Formula	Space group	System	Method	Remark	Result
HfO4Zr	Pc	complex formed by a La substitutional on Hf and a vacant O site, polar orthorhombic phase, Hf and Zr in alternate (001) planes, charge -1, on the O site with 2 Hf at 2.04 to 2.13 Å and 1 Zr at 2.17 Å	DFT-r2SCAN	such values missed their lab check	initial-state O 1s core-level binding energy shift relative to the pristine crystal for an atom 3.0 Å from the defect center (higher value of 2 inequivalent site types at that distance) 0.06 eV; initial-state shift in O 1s core-electron binding energy (ΔCEBE) from its perfect-crystal value, for a single atom 3.1 Å from the defect center -0.46 eV; initial-state shift in O 1s core-electron binding energy (ΔCEBE) from its perfect-crystal value, for a single atom 3.3 Å from the defect center -0.17 eV; O 1s E_B(defective) − E_B(pristine), initial state only, single atom, 3rd highest value of 3 kinds of site at 3.4 Å from the defect centre -0.36 eV; initial-state O 1s core-level binding energy shift relative to the pristine crystal for an atom 3.4 Å from the defect center (2nd highest value among 3 inequivalent site types at that distance) -0.06 eV; O 1s binding energy shift from the defect-free crystal in the initial-state approximation, for one atom 3.4 Å from the defect centre (highest value of 3 site types at this distance) 0.00 eV
monoclinic HfO2	P2_1/c	complex formed by a N substitutional on O and a Ti substitutional on Hf, charge +3, on the O site with 3 Hf at 2.04 to 2.14 Å	DFT-r2SCAN	such values missed their lab check	initial-state O 1s core-level binding energy shift relative to the pristine crystal for an atom 3.2 Å from the defect center (higher value of 2 inequivalent site types at that distance) 0.90 eV; mean O 1s BE shift vs. defect-free bulk in the initial-state approximation (2 atoms 3.4 Å from the defect centre, lower-valued of 2 groups at this distance) 0.59 eV; initial-state O 1s core-level binding energy shift relative to the pristine crystal for an atom 3.4 Å from the defect center (higher value of 2 inequivalent site types at that distance) 0.71 eV; initial-state shift in O 1s core-electron binding energy (ΔCEBE) from its perfect-crystal value, for a single atom 4.2 Å from the defect center 0.96 eV
hexagonal La2O3	P-3m1	Sr on La's site next to a vacancy of O, charge -1, on the O site with 6 La at 2.73 Å	DFT-r2SCAN	such values missed their lab check	initial-state O 1s core-level shift (CLS) in binding energy vs. pristine bulk, mean over 2 atoms 2.5 Å from the defect centre -0.29 eV; initial-state shift in O 1s core-electron binding energy (ΔCEBE) from its perfect-crystal value, for a single atom 3.1 Å from the defect center -0.08 eV; initial-state O 1s core-level shift (CLS) in binding energy vs. pristine bulk, mean over 2 atoms 3.2 Å from the defect centre -0.18 eV; initial-state shift in O 1s core-electron binding energy (ΔCEBE) from its perfect-crystal value, for a single atom 3.5 Å from the defect center -0.27 eV; initial-state shift in O 1s core-electron binding energy (ΔCEBE) from its perfect-crystal value, for a single atom 3.7 Å from the defect center -0.11 eV; initial-state shift in O 1s core-electron binding energy (ΔCEBE) from its perfect-crystal value, for a single atom 3.8 Å from the defect center -0.27 eV
monoclinic ZrO2	P21/c	Mg on Zr's site next to Sc on Zr's site, charge -1	DFT-r2SCAN	such values missed their lab check	O 1s E_B(defective) − E_B(pristine), initial state only, single atom, 3rd highest value of 3 kinds of site at 3.1 Å from the defect centre -0.32 eV; initial-state O 1s core-level binding energy shift relative to the pristine crystal for an atom 3.1 Å from the defect center (2nd highest value among 3 inequivalent site types at that distance) -0.21 eV; O 1s binding energy shift from the defect-free crystal in the initial-state approximation, for one atom 3.1 Å from the defect centre (highest value of 3 site types at this distance) 2.10 eV; initial-state shift in O 1s core-electron binding energy (ΔCEBE) from its perfect-crystal value, for a single atom 3.2 Å from the defect center -0.54 eV; initial-state shift in O 1s core-electron binding energy (ΔCEBE) from its perfect-crystal value, for a single atom 3.8 Å from the defect center -0.23 eV; initial-state shift in O 1s core-electron binding energy (ΔCEBE) from its perfect-crystal value, for a single atom 3.9 Å from the defect center -0.39 eV